DFT results

ordered Mg0.5Zn0.5O (Pmc21) was studied in DFT-LDA, where its formation energy equals -2.32 eV per atom.
Within PET-MAD-S 1.6 (machine-learned potential), MgSSe2Zn2 (Cmc21) is found to have a formation energy of -1.12 eV per atom.
ordered Sc0.5In0.25Ga0.25N (Pm) (using the Sc2InAlN4 cell parameters) was studied in SevenNet-l3i5 (machine-learned potential) (remark: without LO-TO splitting), where its highest zone-center phonon frequency equals 620 cm⁻¹.
MnSb2 (I4/mcm) was studied in HSE06 hybrid DFT, where its net magnetic moment equals 1.27 μB per atom.
Within r2SCAN meta-GGA, Be3Hg2S4Se (R3m) (remark: without LO-TO splitting) is found to have a highest zone-center phonon frequency of 625 cm⁻¹.
Within DFT (PBEsol), BCo (Pnma) is found to have a formation energy of -0.48 eV per atom.
RbLi2ScSb2 (P-3m1) was studied in SG4, where its lowest optical phonon at the zone centre (negative if imaginary) equals 57.11 cm⁻¹.
Ni2O6Y3 (I4/mmm) was studied in MACE-MPA-0 (machine-learned potential) (remark: without LO-TO splitting), where its highest zone-center phonon frequency equals 486 cm⁻¹.
Within PET-MAD-S 1.6 (machine-learned potential), Ag2Br6InSc (R3) is found to have an elastic constant C44 of 6.83 GPa, a Poisson's ratio (Hill average) of 0.389, a longitudinal speed of sound in a polycrystal of 2.763 km/s, a transverse speed of sound in a polycrystal of 1.180 km/s and an elastic Debye temperature of 128.0 K.
Within DFT-LDA, MgSnF6 (P312) is found to have a volume of 11.9 Å³ per atom.
ZrSn2SiO8 (Cmm2) was studied in DD-PBE0, where its calculated band gap equals 4.27 eV.
SnSiO4 (Cmmm) was studied in DFT (PBEsol), where its volume equals 9.9 Å³ per atom.
Within PET-OMAD-S (machine-learned potential), LiPZn (P63mc) is found to have an elastic constant C44 of 44.71 GPa, a Poisson's ratio (Hill average) of 0.238, a longitudinal speed of sound in a polycrystal of 5.700 km/s, a transverse speed of sound in a polycrystal of 3.344 km/s and an elastic Debye temperature of 450.9 K.
Within DFT (PBEsol), Ge4Ni3PtTi4 (P-43m) is found to have a hole mass (harmonic mean over directions) of 0.787 m_e, a shear modulus (Hill average) of 81.10 GPa, a Young's modulus (Hill average) of 208.3 GPa, a highest zone-centre vibration of the computed cell of 311.4 cm⁻¹, an energy of mixing from TiPtGe and TiNiGe in the F-43m structure of 18.04 meV/atom and a Poisson's ratio (Hill average) of 0.284.
BaSrAu4 (Immm) was studied in HSE06 hybrid DFT, where its volume equals 27.5 Å³ per atom.
Within DFT (PBEsol), ordered Mg0.4Cd0.6S0.6Se0.4 (R3m) (-3% biaxial strain parallel to (0001)) is found to have a calculated band gap of 0.77 eV.